Calculated properties

| crystal | symmetry | system | theory | remark | formation energy [eV] |
|---|---|---|---|---|---|
| Bi1 O3 Sr1 | R3 | neutral Sr monovacancy (site 2 of 2), pure-element reservoirs, 30-atom supercell | HSE06 | doubtful: it includes the strain energy of another functional's geometry | 7.76 |
| Ir1 Pt3 | Pm-3m | neutral H at an interstitial site, supercell of 32 atoms, under iridium-rich conditions | PBEsol | - | 0.50 |
| Cr1 Li1 O4 Rb1 | P31c | neutral Cr monovacancy, pure-element reservoirs, 42-atom supercell | HSE06 | doubtful: it includes the strain energy of another functional's geometry | 14.56 |
| Nb4 Pd5 | I4/mmm | neutral Nb monovacancy, supercell of 27 atoms, under niobium-rich conditions | HSE06 | doubtful: it includes the strain energy of another functional's geometry | 2.30 |
| Cu1 In1 Sn1 | R-3m | neutral H at an interstitial site, pure-element reservoirs, 24-atom supercell | HSE06 | doubtful: it includes the strain energy of another functional's geometry | 0.97 |
| Al2 O7 Si2 | P2_1/c | neutral O monovacancy (site 3 of 4), pure-element reservoirs, 44-atom supercell | PBEsol | - | 5.21 |
| C1 N1 Ta1 W1 | P-6m2 | neutral N monovacancy, pure-element reservoirs, 32-atom supercell | HSE06 | doubtful: it includes the strain energy of another functional's geometry | 4.02 |
| Hf2 Rh1 Ru1 | Fm-3m | neutral H at an interstitial site, pure-element reservoirs, 32-atom supercell | r2SCAN | - | 0.24 |
| In1 Nb3 | P4/mmm | neutral In monovacancy, supercell of 32 atoms, under niobium-rich conditions | SOGGA | doubtful: it includes the strain energy of another functional's geometry | 3.06 |
| Au2 Pd5 Sb1 | C2/m | neutral Sb monovacancy, pure-element reservoirs, 32-atom supercell | TM | doubtful: it includes the strain energy of another functional's geometry | 3.86 |
| TaW3S7Te | P3m1 | neutral S interstitial, 36-atom cell, from the pure elements | HSE06+D3(BJ) | doubtful: it includes the strain energy of another functional's geometry | -0.49 |
| NbMoCo4 | R-3m | neutral Co vacancy (site 1 of 3), 36-atom cell, from the pure elements | SevenNet-l3i5 (machine-learned potential) | - | 1.17 |
| Ag1 O8 W2 Y1 | C2/m | neutral O monovacancy (site 3 of 5), pure-element reservoirs, 24-atom supercell | HSE06 | doubtful: it includes the strain energy of another functional's geometry | 4.99 |
| Fe1 La2 Li1 O6 | R-3 | neutral La monovacancy, pure-element reservoirs, 40-atom supercell | PBEsol | not the ground state | 12.81 |
| C1 Cl6 Se1 Sr6 | P4/mmm | neutral Cl monovacancy (site 1 of 3), pure-element reservoirs, 28-atom supercell | vdW-DF2 | doubtful: it includes the strain energy of another functional's geometry | 4.86 |
| In6 O12 Re1 | R-3 | neutral native O interstitial, pure-element reservoirs, 38-atom supercell | r2SCAN | doubtful | -0.40 |
| Cd3ZnSe4 | P-43m | neutral Zn-on-Cd antisite, 32-atom cell, from the pure elements | r2SCAN | - | -0.11 |
| MgLa2Zn | Fm-3m | neutral Mg vacancy, 32-atom cell, from the pure elements | HSE06 | doubtful: it includes the strain energy of another functional's geometry | 0.74 |
| Cu1 F6 Ge1 | P-1 | neutral Cu antisite on the Ge site, pure-element reservoirs, 32-atom supercell | SOGGA11 | doubtful: it includes the strain energy of another functional's geometry | 5.75 |
| Ag5 Mg1 Sr1 | I-4m2 | neutral Ag monovacancy (11-fold site), pure-element reservoirs, 28-atom supercell | HSE06 | doubtful: it includes the strain energy of another functional's geometry | 0.64 |
| In2 Mg1 Ni1 Rh4 | P4/mmm | neutral Rh antisite on the Ni site, pure-element reservoirs, 32-atom supercell | PET-OMat-S (machine-learned potential) | - | 0.39 |
| Se5 Te2 Zn7 | R3m | neutral Zn monovacancy (site 7 of 7), pure-element reservoirs, 42-atom supercell | PBEsol | - | 2.96 |
| Ag1 Hf1 Zr1 | P4/nmm | neutral Zr monovacancy, pure-element reservoirs, 24-atom supercell | MS1 | doubtful: it includes the strain energy of another functional's geometry | 2.67 |
| HfPt4Se10 | P-3m1 | neutral H interstitial, 45-atom cell, from the pure elements | rVV10 | - | 0.83 |
| B3 K1 O6 Zn1 | P-1 | neutral O monovacancy (site 6 of 6), pure-element reservoirs, 44-atom supercell | LDA | doubtful: it includes the strain energy of another functional's geometry | 6.47 |
| RuCu8Al3 | P3m1 | neutral Cu vacancy (site 6 of 8), 36-atom cell, from the pure elements | PBEsol | - | 0.42 |
| Ag1 Au1 Ba1 S2 | C2/m | neutral native Ba interstitial, pure-element reservoirs, 30-atom supercell | PET-MAD-S 1.6 (machine-learned potential) | - | 0.42 |
| Al1 Au1 S2 | R-3m | neutral S monovacancy, pure-element reservoirs, 64-atom supercell | WC | doubtful: it includes the strain energy of another functional's geometry | 2.09 |
| Ca5 Se4 Te1 | I4/m | neutral native Se interstitial, pure-element reservoirs, 30-atom supercell | PBEsol | - | 1.58 |
| As1 Hf1 Sb1 Zr1 | P6_3mc | neutral Sb antisite on the As site, pure-element reservoirs, 32-atom supercell | HSE06 | doubtful: it includes the strain energy of another functional's geometry | 1.53 |
| As4 In6 P1 Sb1 | P3m1 | neutral In monovacancy (site 2 of 6), pure-element reservoirs, 36-atom supercell | GAM | doubtful: it includes the strain energy of another functional's geometry | 3.27 |
| As2 Au3 K3 | R-3m | neutral K antisite on the Au site, pure-element reservoirs, 32-atom supercell | SevenNet-l3i5 (machine-learned potential) | - | 0.51 |